orthorhombic F2Fe3O2 in Pmma by HSE06 => theoretical band gap 1.82 eV
monoclinic AuCo2Se12Ta4 in C2/m by r²SCAN+rVV10 => volume 21.5 Å³ per atom